orthorhombic Al1 Hf1 N1 Ti2 in Cmcm was studied in r2SCAN+SOC (remark: doubtful: it includes the strain energy of another functional's geometry), where its ΔEf equals -1.08 eV per atom.